Simulation summary

Within HSE03, AlInN3Sc (I4mm) is found to have a calculated band gap of 1.79 eV. AsS2SeTl3 (Cm) was studied in MACE-MPA-0 (machine-learned potential), where its elastic Debye temperature equals 82.54 K. Within PBE0@PBE, a sheet of CdI2-type hafnium(IV) sulfide (3L) is found to have an electron affinity of 4.53 eV. CoCuGe2Hf2 (11-20) (R3m) (d_slab = 8.2 Å) was studied in HSE06 (remark: doubtful: the step to a band edge, which was taken from another method's bands, may not hold here), where its electron affinity equals 3.89 eV. Within PET-OMat-S (machine-learned potential), AlAsGaSb (Pm) is found to have a bulk modulus of 54 GPa. The (11-20) surface of SnCd2Se2Te (P3m1) (6.3 Å film) was studied in SevenNet-l3i5 (machine-learned potential), where its surface energy equals 0.34 J/m². Mn substituting for V in A15 V3Si (Pm-3n) (1 in 24) was studied in PBEsol, where its density of states within about 0.4 eV of the Fermi level equals 1.180 states/eV per atom. The (0001) surface of Fe2Ni (P-3m1) (4.9 Å film) was studied in PBE, where its surface energy equals 2.10 J/m². Co2Cu (C2/m) was studied in RPBE (remark: doubtful: it includes the strain energy of another functional's geometry), where its formation energy equals 0.14 eV per atom. A neutral O-site vacancy in wurtzite zinc monoxide (36-atom simulation cell) was studied in PBE, where its mean outward shift of the defect site's first shell of neighbours equals -0.181 Å and its largest shift of a host atom equals 0.211 Å. Within r2SCAN, a (100) film of HfO2 (hafnium(IV) oxide) (thickness ~8 Å, Se replacing the outermost O atoms) is found to have an ionization potential of 5.96 eV. Within SevenNet-l3i5 (machine-learned potential), a neutral Ti-on-Sr antisite (20-fold site) in NaSr2LaTi4O12 (P-42m) (40-atom cell, from the pure elements) is found to have a formation energy of 2.99 eV.